DFT results

## the gas-phase silylation Co(tmeda)Cl2 + SiH2Cl2 → Co(SiHCl2)(tmeda)Cl + HCl, tmeda: tetramethylethylenediamine
ωB97X-D3(BJ) results
d(Co-Cl) for the reacting bond of reactant 1: 2.21 Å
Mayer bond order (MBO) of the reactive Co–Cl bond in the first reactant: 0.85
Hirshfeld stockholder charge of the first reactant's cobalt atom: 0.26 e
length of the reacting H–Si bond in the second reactant: 1.47 Å
BO_Mayer(H–Si) of the reacting bond in reactant 2: 0.94

## pre-reactive complex of the gas-phase protonolysis reaction CoCl₂ + (CH₃)₂NNH₂ -> Co(CH₃N(CH₃)NH)Cl + HCl, quartet
ωB97X-D3(BJ) results
d(Co–Cl) for the bond broken by the reaction: 2.18 Å
Co-Cl MBO (bond broken on reaction): 0.88
d(H–N) for the bond broken by the reaction: 1.02 Å
H-N MBO (bond broken on reaction): 0.97
cobalt–nitrogen distance for the bond that the reaction forms: 2.08 Å
Co-N Mayer bond order (bond formed by the reaction): 0.44